O3SnZn [C2/m, no. 12] by PBE+D3(BJ) → effective mass of electrons 0.24 m₀
Al2CuNi [Imm2, no. 44], uniaxial [001] strain of -0.5% by PET-MAD-S 1.6 (machine-learned potential) → volume 12.7 Å^3/atom
ZrSSe, sheet, +1% biaxial strain in its plane by LDA (remark: doubtful) → IP 5.83 eV
IrMoSe4 [P2/m, no. 10] by LDA → density of states N(E) averaged over approximately EF ± 0.2 eV 0.806 states/eV per atom, degree of spin polarisation around EF 23.08 %, maximum local spin moment 1.072 Bohr magnetons
ordered GaTe0.5Se0.5 [P3m1, no. 156], +1.6% (0001) biaxial strain by LDA → volume 26.4 Å^3/atom
Co2PtSi4Ti [Pm, no. 6] by PBEsol → average nearest-neighbor distance at the 6-coordinate Co site 2.318 Å
Li3Zn [Fm-3m] by PET-OMAD-S (machine-learned potential) → volume 15.8 Å^3/atom
ordered Zr0.5Ti0.5Se2, two-dimensional (2D) nanosheet, +1% in-plane biaxial strain by rSCAN (remark: doubtful: the k-mesh, or the interpolation on it, may be too coarse) → vacuum work function 5.51 eV
B5GaN6 [P-62m, no. 189], -2.4% (11-20) biaxial strain by SCAN → effective mass of electrons 0.69 m₀
LaCl3, sheet by HSE06 → IP 9.21 eV
In4AlP3Sb2 [Cm] by PET-OMat-S (machine-learned potential) → formation energy from the elements -0.19 eV/atom
hcp Co [P63/mmc], -4.5% biaxial strain in the (0001) plane by PBE → magnetic moment 1.57 μB/atom; vs experiment: unstrained Co (P63/mmc): saturation moment per atom = 1.74 μB (0 K)
Al2GaSb3 [P3m1, no. 156] by PET-MAD-S 1.6 (machine-learned potential) → elastic tensor component C44 22.85 GPa
MnCoNi2 [Pmmm], +1% biaxial strain in the (010) plane by PET-OMat-S (machine-learned potential) → volume 11.5 Å^3/atom
Ba2TiMoO6 [P4/mmm] by r2SCAN → density of states N(E) averaged over approximately EF ± 0.2 eV 0.248 states/eV per atom
GaN3ScY [P3m1, no. 156] by r2SCAN → θD^el 541.7 K